{"compound": "ZrNiAuAl", "space_group": "P-3m1", "system": "(11-20) surface, 10.6 Å film", "method": "SevenNet-0 (machine-learned potential)", "surface energy per unit area [J/m^2]": 1.20}
{"compound": "ZrTiSiGe", "space_group": "Pm, No. 6", "system": "(010) surface plane, film 5.5 angstroms in thickness", "method": "HSE06 hybrid DFT", "calculated band gap Eg [eV]": 0.00}
{"compound": "Mg2Ge", "space_group": "P-62m", "method": "r2SCAN+SOC", "N(E) within ~0.2 eV of EF [states/eV per atom]": 0.178}
{"compound": "MgBi2O6", "space_group": "P42/mnm", "system": "Au substituting for Mg, 1 in 4", "method": "PBEsol+SOC", "maximum site-projected spin moment [μB]": 0.366, "largest absolute orbital contribution to an atom's magnetic moment [μB]": 0.089}
{"compound": "beta-gallium telluride", "system": "point defect P(Te), sublattice concentration 1/16", "method": "PBEsol+D3(BJ)", "remark": "doubtful: it includes the strain energy of another functional's geometry", "substitutional energy [eV]": 0.61}
{"compound": "ordered GeS0.25Se0.75", "space_group": "Pm, No. 6", "system": "point defect Se(i)[0], vs. pure elements, 32 atoms/cell", "method": "rVV10", "formation energy [eV]": 1.36}
{"compound": "Hg5ZnSeTe5", "space_group": "P1, No. 1", "system": "point defect Bi(Te) (site 4 of 5), sublattice concentration 1/15", "method": "DFT (PBEsol)", "substitutional energy [eV]": 1.24}
{"compound": "L12 Pt3In", "system": "point defect Ca(In), sublattice concentration 1/8", "method": "r2SCAN meta-GGA", "remark": "doubtful", "substitutional energy [eV]": -0.77}
{"compound": "CaPt2Ga2", "space_group": "P4/nmm", "system": "(100) surface, 8.2 Å film", "method": "DFT-LDA", "WF [eV]": 4.06}
{"compound": "Nb3V3Pt2", "space_group": "R32, No. 155", "system": "(10-10) surface plane, film 8.1 angstroms in thickness", "method": "r2SCAN meta-GGA", "N(E) within ~0.2 eV of EF [states/eV per atom]": 1.194}
{"compound": "Sc4AgZn", "space_group": "P4/mmm, No. 123", "system": "(101) surface plane, film 9.4 angstroms in thickness", "method": "r2SCAN+SOC", "N(E) within ~0.2 eV of EF [states/eV per atom]": 1.462}
{"compound": "TiTa6Nb2", "space_group": "P-3m1, No. 164", "system": "(11-20) surface plane, film 6.9 angstroms in thickness", "method": "HSEsol", "N(E) within ~0.2 eV of EF [states/eV per atom]": 0.953}